LuTaN₂ in P6₃/mmc; HSE06; enthalpy of formation: -1.61 eV per atom
CaLaZr₂O₆ in R32; PBEsol; enthalpy of formation: -3.29 eV per atom
TiTa₂Nb₂ in C2/m; HSE06; enthalpy of formation: 0.03 eV per atom
ZrTiSnS6 in P3m1; r2SCAN+D3(BJ); enthalpy of formation: -1.33 eV per atom
K₂HgSiSe₄ in I4̄2m; vdW-DF2; enthalpy of formation: -0.75 eV per atom
HfZrSe₂Te₂ in P6̄m2; r2SCAN+rVV10; enthalpy of formation: -1.10 eV per atom
In₂GaAl₃Sb₆ in P3m1; SOGGA; enthalpy of formation: -0.01 eV per atom
Zr3Ga in Pmmn; HSE06; enthalpy of formation: -0.31 eV per atom
ZrMo3CN3 in P3m1; RPA@r2SCAN; enthalpy of formation: -0.57 eV per atom
Te4AsP3I4 in P3m1; r2SCAN+D3(BJ); enthalpy of formation: -0.10 eV per atom
AuSO₄ in I4̄; PBEsol; enthalpy of formation: -0.79 eV per atom
Au₄Se₄Br₃F in P1; HSE06 (remark: doubtful: it includes the strain energy of another functional's geometry); enthalpy of formation: -0.29 eV per atom